SCAN+rVV10 predicts that cubic CsFr<sub>3</sub>At<sub>4</sub> [Im-3m] has a conduction-band effective mass of 0.21 m₀.
HISS+SOC predicts that rhombohedral Pb<sub>2</sub>Ge<sub>2</sub>S<sub>3</sub>Se [R-3m] has a theoretical minimum direct energy gap of 0.342 eV.
r2SCAN+D3(BJ) predicts that Ga2Sb2S3Te3 [R-3m] has a lowest ω<sub>opt</sub>(Γ) (< 0 if imaginary) of -148.4 1/cm.
HSE06 predicts that SnGeSe4 [P-42c] has a theoretical E<sub>g</sub> of 1.23 eV.
r²SCAN predicts that cubic GaRh<sub>2</sub>Mg [Fm-3m] has a DOS near E<sub>F</sub> (about ±0.2 eV) of 0.275 states/eV per atom, a Fermi velocity averaged over the Fermi surface of 8.238 10⁵ m/s, an isotropically averaged Drude plasma energy of 6.027 eV and a direction-averaged ρλ of 11.61 10⁻¹⁶ Ω m².
PBEsol predicts that orthorhombic Na<sub>5</sub>KH<sub>4</sub>F<sub>2</sub> [Cmmm] has a formation energy per atom of -1.01 eV/atom.
MACE-MPA-0+D3(BJ) (machine-learned potential) gives Ac2SeSTe [P3m1] a mixing energy relative to Ac<sub>2</sub>S<sub>2</sub>Te and Ac<sub>2</sub>Se<sub>2</sub>Te in the P-3m1 structure of 13.37 meV atom⁻¹.
HSE06 predicts that CaIrMnSi2 [I-4m2] has an average volume per atom of 16.8 Å³/atom.
revTPSS predicts that tetragonal Zn<sub>3</sub>YCa<sub>2</sub> [P4/mmm] (remark: doubtful: it includes the strain energy of another functional's geometry) has a formation energy per atom of -0.22 eV/atom.
WC gives hexagonal YSH [P6<sub>3</sub>/mmc] a formation energy per atom of -1.75 eV/atom.
HSE06 gives MgNb2Ir3 [P4/mmm] a DOS near E<sub>F</sub> (about ±0.2 eV) of 0.603 states/eV per atom, a G<sub>VRH</sub> of 60.78 GPa, a VRH-averaged elastic modulus E of 166.6 GPa, a c<sub>11</sub> of 253.5 GPa, a c<sub>12</sub> of 227.6 GPa and a c<sub>13</sub> of 165.3 GPa.
BEEF-vdW predicts that tetragonal Hf<sub>3</sub>CB<sub>2</sub> [I4/mmm] has a DOS near E<sub>F</sub> (about ±0.2 eV) of 0.425 states/eV per atom.
r²SCAN gives Au3AsTe4 [I-42m] (+0.75% biaxial strain in the (001) plane) a DOS near E<sub>F</sub> (about ±0.2 eV) of 0.413 states/eV per atom, a strain energy E<sub>s</sub> of 0.427 meV atom⁻¹ and an average in-plane stress (tensile positive) of 0.277 GPa.
HSE06 predicts that orthorhombic Al<sub>2</sub>GaMgSr [Imm2] has a DOS near E<sub>F</sub> (about ±0.2 eV) of 0.225 states/eV per atom.
PBEsol gives tetragonal TiHfSi [P4/nmm] a formation energy per atom of -0.79 eV/atom.
PBEsol predicts that MgZn4SeTe4 [Imm2] has a formation energy per atom of -0.54 eV/atom.